compound  space group  method  E$_{f}$ [eV/atom]
Au$_{2}$CdSnSeTe$_{3}$  Cm, #8  PBEsol  -0.1